Simulation summary

| Crystal | Functional | Distance to the nearest C atom (at the easiest hop's saddle) [Å] | Height above the clean surface's outermost atom (at the easiest hop's saddle) [Å] | Bader charge (at the easiest hop's saddle) [e] | Magnitude of its Hirshfeld spin moment (at the easiest hop's saddle) [μB] |
|---|---|---|---|---|---|
| a single Pt adatom on bare TiC(100) | r²SCAN+rVV10 | 2.08 | 1.72 | -0.24 | 0.00 |